First-principles data

| Formula | System | Functional | Remark | Result |
|---|---|---|---|---|
| amorphous SiO2 with 4.1 OH per nm² | reaction O-H* + HfCp(NMe2)3 → O-Hf(C5H5)(NMe2)2* + HNMe2 (HfCp(NMe2)3 = (cyclopentadienyl)tris(dimethylamido)hafnium) at a full inhibitor layer of butyltrihydroxysilane (bound by Si(nBu)(OH)3 + H* → SiC4H11O2* + H2O; 2.8 per nm²), less one molecule per cell,, 1.45 nm² cell, gas at 10 Pa | transition-state theory on r2SCAN+rVV10 | not checked against measurements; one patch of a glass that a learned potential made; the slab has a lower form; with estimated vibrations | log10 of the site-normalized net reaction rate in s⁻¹ at 150 °C, with competing channels neglected 4.1; log10 of the site-normalized net reaction rate in s⁻¹ at 250 °C, with competing channels neglected 3.8; log10 of the site-normalized net reaction rate in s⁻¹ at 350 °C, with competing channels neglected 2.6 |
| bare TiN(100) | reaction Ru(dmbd)(CO)3 → Ru(CO)3* + dmbd* (Ru(dmbd)(CO)3 = tricarbonyl(2,3-dimethylbutadiene)ruthenium) at a full inhibitor layer of ethanol (bound by EtOH → C2H5O* + ½ H2; 6.7 per nm²), less one molecule per cell,, 1.78 nm² cell, gas at 10 Pa | transition-state theory on r2SCAN+rVV10 | not checked against measurements; a by-product's leaving isn't counted; a structure isn't fully relaxed; from a constrained structure, not a true saddle; its electronic state is in doubt; the product can fall back, so it assumes a further step that takes 1 s; with estimated vibrations | log10 of the site-normalized net reaction rate in s⁻¹ at 150 °C, with competing channels neglected -33.8; log10 of the site-normalized net reaction rate in s⁻¹ at 250 °C, with competing channels neglected -30.1; log10 of the site-normalized net reaction rate in s⁻¹ at 350 °C, with competing channels neglected -27.5 |
| hydroxylated ZrO2(-111) in the monoclinic phase, with 4.5 bridging OH/nm² | reaction HfCp2Me2 → Hf(C5H5)2Me* + Me* (HfCp2Me2 = bis(cyclopentadienyl)dimethylhafnium), at a gas pressure of 10 Pa, in a 1.33 nm² simulation cell | transition-state theory on ωB97M-V//r2SCAN+rVV10 | r2SCAN+rVV10 missed its lab check on sticking probabilities; a lower path may exist; includes a rearrangement of the surface; the product can fall back, so it assumes a further step that takes 1 s; with estimated vibrations | log10 of the site-normalized net reaction rate in s⁻¹ at 150 °C, with competing channels neglected 1.1; log10 of the site-normalized net reaction rate in s⁻¹ at 250 °C, with competing channels neglected -2.0; log10 of the site-normalized net reaction rate in s⁻¹ at 350 °C, with competing channels neglected -4.2; log10 of the site-normalized net reaction rate in s⁻¹ at 450 °C, with competing channels neglected -5.7 |
| bare Ru(0001) | reaction Ru(EtCp)2 → C14H17Ru* + H* (by C-H scission; Ru(EtCp)2 = bis(ethylcyclopentadienyl)ruthenium) at a full inhibitor layer of butanoic acid (bound by nPrCOOH → C4H7O2* + ½ H2; 6.3 per nm²), less one molecule per cell,, 1.57 nm² cell, gas at 10 Pa | transition-state theory on optB88-vdW//r2SCAN+rVV10 | not checked against measurements; an unconfirmed saddle; assumes that the H is carried off; the inhibitors move aside, over an unknown barrier; with estimated vibrations | log10 of the site-normalized net reaction rate in s⁻¹ at 150 °C, with competing channels neglected -19.5; log10 of the site-normalized net reaction rate in s⁻¹ at 250 °C, with competing channels neglected -16.1; log10 of the site-normalized net reaction rate in s⁻¹ at 350 °C, with competing channels neglected -13.7 |
| bare copper(111) | reaction Ru(EtCp)2 → Ru(EtCp)* + EtCp* (Ru(EtCp)2 = bis(ethylcyclopentadienyl)ruthenium) at a full inhibitor layer of 1-hexyne (bound by BuCCH → C6H9* + ½ H2; 6.1 per nm²), at a gas pressure of 10 Pa, in a 1.48 nm² simulation cell | transition-state theory on r2SCAN+rVV10 | not checked against measurements; a structure isn't fully relaxed; a surface atom is drawn up, over an unknown barrier; from a constrained structure, not a true saddle; its electronic state is in doubt; the final products' energy is unknown; with estimated vibrations | log10 of the site-normalized net reaction rate in s⁻¹ at 150 °C, with competing channels neglected -68.7; log10 of the site-normalized net reaction rate in s⁻¹ at 250 °C, with competing channels neglected -55.7; log10 of the site-normalized net reaction rate in s⁻¹ at 350 °C, with competing channels neglected -46.8 |
| amorphous Si3N4 with 4.3 NH2 and 4.3 NH per nm² | reaction N-H* + Hf(MeCp)2Me(OMe) → N-Hf(MeCp)2(OMe)* + CH4 (Hf(MeCp)2Me(OMe) = methoxo(methyl)bis(methylcyclopentadienyl)hafnium) at a full inhibitor layer of acetylacetone (enol) (bound by Hacac + NH2* → C5H7O2* + NH3; 3.4 per nm²), 1.16 nm² cell, gas at 10 Pa | transition-state theory on HSE06-D3(BJ)//r2SCAN+rVV10 | not checked against measurements; from a constrained structure, not a true saddle; its edge-sharing tetrahedra may be unusually reactive; one patch of a glass that a learned potential made; the final products' energy is unknown; the slab has a lower form; with estimated vibrations | log10 of the site-normalized net reaction rate in s⁻¹ at 150 °C, with competing channels neglected -90.3; log10 of the site-normalized net reaction rate in s⁻¹ at 250 °C, with competing channels neglected -73.9; log10 of the site-normalized net reaction rate in s⁻¹ at 350 °C, with competing channels neglected -62.8 |
| non-crystalline HfO2 with 6.7 surface OH groups per square nanometer | reaction O-H* + HfCp2Me2 → O-Hf(C5H5)2Me* + CH4 (HfCp2Me2 = bis(cyclopentadienyl)dimethylhafnium) at a full inhibitor layer of (dimethylamino)trimethylsilane (bound by SiMe3(NMe2) + H* → SiC3H9* + C2H7N; 2.5 per nm²), less one molecule per cell,, at a gas pressure of 10 Pa, in a 1.19 nm² simulation cell | transition-state theory on r2SCAN+rVV10 | not checked against measurements; one patch of a glass that a learned potential made; with estimated vibrations | log10 of the site-normalized net reaction rate in s⁻¹ at 150 °C, with competing channels neglected -4.9; log10 of the site-normalized net reaction rate in s⁻¹ at 250 °C, with competing channels neglected -4.5; log10 of the site-normalized net reaction rate in s⁻¹ at 350 °C, with competing channels neglected -4.2 |
| non-crystalline TiO2 with 4.1 surface OH groups per square nanometer | reaction C5H13O2Si* + H2 → C5H14O2Si + H* at a full inhibitor layer of trimethoxy(propyl)silane (bound by Si(nPr)(OMe)3 + H* → SiC5H13O2* + CH4O; 2.0 per nm²), at a gas pressure of 10 Pa, in a 1.46 nm² simulation cell | transition-state theory on ωB97M-V//r2SCAN+rVV10 | r2SCAN+rVV10 missed its lab check on layers' densities and losses; one patch of a glass that a learned potential made; the loss may only thin the layer | log10 of the site-normalized net reaction rate in s⁻¹ at 150 °C, with competing channels neglected -25.6; log10 of the site-normalized net reaction rate in s⁻¹ at 250 °C, with competing channels neglected -20.2; log10 of the site-normalized net reaction rate in s⁻¹ at 350 °C, with competing channels neglected -16.5; log10 of the site-normalized net reaction rate in s⁻¹ at 450 °C, with competing channels neglected -13.9 |
| non-crystalline Al2O3 with 7.2 surface OH groups per square nanometer | reaction MoCl5 → MoCl5* (between the inhibitors) at a full inhibitor layer of bis(dimethylamino)dimethylsilane (bound by SiMe2(NMe2)2 + H* → SiC4H12N* + C2H7N; 1.8 per nm²), at a gas pressure of 10 Pa, in a 1.11 nm² simulation cell | transition-state theory on r2SCAN+rVV10 | not checked against measurements; from a constrained structure, not a true saddle; one patch of a glass that a learned potential made; the product can fall back, so it assumes a further step that takes 1 s; the slab has a lower form; the top may be a constrained point on the way into the layer; with estimated vibrations | log10 of the site-normalized net reaction rate in s⁻¹ at 250 °C, with competing channels neglected 2.1; log10 of the site-normalized net reaction rate in s⁻¹ at 400 °C, with competing channels neglected -1.8; log10 of the site-normalized net reaction rate in s⁻¹ at 550 °C, with competing channels neglected -4.3 |
| bare tungsten(110) | reaction Ta(NMe2)5 → Ta(NMe2)4* + NMe2* (Ta(NMe2)5 = pentakis(dimethylamido)tantalum) at a full inhibitor layer of acetic acid (bound by AcOH → C2H3O2* + ½ H2; 7.4 per nm²), at a gas pressure of 10 Pa, in a 1.48 nm² simulation cell | transition-state theory on optB88-vdW//r2SCAN+rVV10 | not checked against measurements; a surface atom is drawn up, over an unknown barrier; from a constrained structure, not a true saddle; the final products' energy is unknown; the inhibitors move aside, over an unknown barrier; with estimated vibrations | log10 of the site-normalized net reaction rate in s⁻¹ at 150 °C, with competing channels neglected -85.0; log10 of the site-normalized net reaction rate in s⁻¹ at 250 °C, with competing channels neglected -69.9; log10 of the site-normalized net reaction rate in s⁻¹ at 350 °C, with competing channels neglected -59.7 |
| native copper oxide modeled as Cu2O(100) with 5.6 bridging OH nm⁻² | reaction Ru(EtCp)2 → Ru(EtCp)* + EtCp* (Ru(EtCp)2 = bis(ethylcyclopentadienyl)ruthenium), at a gas pressure of 10 Pa, in a 1.43 nm² simulation cell | transition-state theory on rev-vdW-DF2//r2SCAN+rVV10 | this method missed its lab check on sticking probabilities; the product can fall back, so it assumes a further step that takes 1 s; the saddle may be that of another motion; with estimated vibrations | log10 of the site-normalized net reaction rate in s⁻¹ at 150 °C, with competing channels neglected -38.5; log10 of the site-normalized net reaction rate in s⁻¹ at 250 °C, with competing channels neglected -33.7; log10 of the site-normalized net reaction rate in s⁻¹ at 350 °C, with competing channels neglected -30.5; log10 of the site-normalized net reaction rate in s⁻¹ at 450 °C, with competing channels neglected -28.1 |